PBE+D3 run on Ga2SbBi (R3m), (11-20) surface, 11.2 Å film (remark: doubtful: it includes the strain energy of another functional's geometry) finished: surface energy = 0.5 J/m²